First-principles data

- Sn-doped (10-11)[1-210] symmetric tilt GB in hcp Ru, one solute atom per 0.66 nm²: DFT (r2SCAN) (remark: not checked against measurements) E(solute at its as-cleaved free-surface site) − E(solute on a substitutional site in bulk Ru) -2.27 eV
- Mo segregant at the N-terminated Ru(0001)/TiN(111) coincidence interface, one solute atom per 1.01 nm², matched at 16:13 surface cells, rotated by 13.9°, TiN strained by 0.3% and 0.3%: DFT (r2SCAN) (remark: not checked against measurements; an idealized interface, with no sites tried inside the TiN) E<sub>seg</sub>,FS (solute, bulk Ru substitutional site to TiN fracture surface, negative if bound) -0.45 eV
- Ti at the coincidence-site interface formed by Ru(0001) and low (α) quartz SiO<sub>2</sub>(0001) with O termination, one solute atom per 0.82 nm², matched at 13:4 surface cells, rotated by 13.9°, SiO2 strained by -0.9% and -0.9%: DFT (r2SCAN) (remark: not checked against measurements; an idealized interface, with no sites tried inside the SiO2; a lower, rearranged form isn't counted; the fracture surfaces are metastable; the bare oxygen-rich face may have a lower form) free-surface segregation energy of a solute from a substitutional site in bulk Ru to the Ru fracture surface (negative if bound) -0.46 eV